1. Cu₂CdSnS₂Se₂ in Amm2: optB88-vdW (remark: doubtful: it includes the strain energy of another functional's geometry) E − E(Fmm2 ordering) -0.554 meV per atom
2. Cd2Zn2SeTe3 in Amm2: HSE06 E − E(Fmm2 ordering) 6.996 meV per atom
3. Ir₂Pd₂CoNi₃Si₄ in Fmm2, C2-ordered: SevenNet-0 (machine-learned potential) E − E(Fmm2 ordering) -0.001 meV per atom
4. AgHg2InSe2S2 in P1: MS1 (remark: doubtful: it includes the strain energy of another functional's geometry) E − E(Fmm2 ordering) -0.322 meV per atom
5. Mn₃Al₃SiGe₂ in Aem2: PBEsol0 (remark: doubtful: it includes the strain energy of another functional's geometry) E − E(Fmm2 ordering) -2.227 meV per atom
6. Cu2CdGeS2Te2 in C2: r2SCAN E − E(Fmm2 ordering) 16.57 meV per atom
7. AgAuAl in Cmmm: LDA (remark: doubtful: it includes the strain energy of another functional's geometry) E − E(Fmm2 ordering) 14.35 meV per atom